[r2SCAN] CuYGe in No. 194: energy below which phonons contribute half of the electrical resistivity at 77 K = 13 meV
[PBEsol with spin–orbit coupling] In6PtSr in No. 123: energy below which phonons contribute half of the electrical resistivity at 77 K = 7.0 meV